| Crystal | System | Functional | Remark | Shortest I–Ir bond length between adsorbate and surface [Å] | d<sub>min</sub>(Si_ads-Si_surf) [Å] | max. I-Si bond length (adsorbate) [Å] | Length of the Si–H bond in the adsorbed state [Å] |
|---|---|---|---|---|---|---|---|
| SiHI2 adsorbed on Si-terminated IrSi(011) (axes b < a < c) precovered with 4.4 PF3 per nm² | lateral cell area: 1.57 nm² | rev-vdW-DF2 | an adsorbed state may be short-lived | 2.81 | 2.41 | 2.56 | 1.48 |